Ca3(BO3)As [P63/mmc] | hybrid DFT (HSE06) | computed band gap: 3.11 eV
RbNbO3 [#12] | hybrid DFT (HSE06) | computed band gap: 4.45 eV
Pb3TiO6 [#12] | r2SCAN+rVV10 | computed band gap: 1.25 eV
Pm6CuS5 [#12] | DFT (r2SCAN) (remark: 4f levels left out) | computed band gap: 0.00 eV
CaAlO(BO3) [#37] | hybrid DFT (HSE06) | computed band gap: 6.59 eV
Ag4ZnSi2S7 [#9] | hybrid DFT (HSE06) | computed band gap: 2.51 eV
BeTe [F-43m], no spin | r2SCAN+rVV10 | computed band gap: 2.29 eV [measured: BeTe (F-43m): band gap = 2.8 eV (indirect)]
tetragonal GeS2 [#122] | hybrid DFT (HSE06) | computed band gap: 3.55 eV [measured: GeS2 (phase not stated): band gap = 3.4 eV]